Calculated properties

| Formula | Case | Functional | Shortest Zr-N bond length between adsorbate and surface [Å] | Shortest N-H···Cl hydrogen bond length, from surface H to acceptor Cl [Å] | Largest Zr-Cl bond length change upon adsorption [Å] |
|---|---|---|---|---|---|
| ZrCl4 adsorbed on GaN(10-10), with one NH2 on each top Ga and one H on each top N | coverage 1.01 per nm², intact | r2SCAN+rVV10 | 2.35 | 2.46 | 0.143 |